HSE06 hybrid DFT predicts that a Mo dopant on a W site (15-fold site) in B3 Co1 W3 [Cmcm] (1/18 substitution) has a density of electronic states g(E) within roughly 0.4 eV on either side of the Fermi level of 0.306 states/eV per atom.
TASK gives a Pd dopant on a Pt site (site 2 of 2) in Ir1 Ni5 Pt4 [P4/mmm] (with 25% palladium) a density of electronic states g(E) within roughly 0.4 eV on either side of the Fermi level of 1.100 states/eV per atom, a spin polarization P close to the Fermi level of -56.93 %, a total magnetization of the cell of 6.816 Bohr magnetons and a largest on-site spin moment of 0.974 Bohr magnetons.
DFT (PBEsol) gives Al4 Ba2 Ge1 Si3 [C222] a density of electronic states g(E) within roughly 0.4 eV on either side of the Fermi level of 0.348 states/eV per atom.
HISS gives a neutral La vacancy (site 1 of 2) in La2PdSb2 [P63mc] (40-atom cell) a density of electronic states g(E) within roughly 0.4 eV on either side of the Fermi level of 0.254 states/eV per atom.
DFT (PBEsol) predicts that a Mg dopant on an In site in ordered In0.25Ga0.75 [P4mm] (1/8 substitution) (remark: doubtful) has a density of electronic states g(E) within roughly 0.4 eV on either side of the Fermi level of 0.389 states/eV per atom.
rVV10 gives Cd1 Se24 Ta11 [P31m] a density of electronic states g(E) within roughly 0.4 eV on either side of the Fermi level of 0.632 states/eV per atom.
AM05 predicts that B3 Hf3 N2 Zr3 [Cm] has a density of electronic states g(E) within roughly 0.4 eV on either side of the Fermi level of 0.419 states/eV per atom.
HSE06 hybrid DFT predicts that a neutral Sc-on-Sn antisite in MgSc2Sn [P4/mmm] (32-atom cell) has a density of electronic states g(E) within roughly 0.4 eV on either side of the Fermi level of 0.757 states/eV per atom.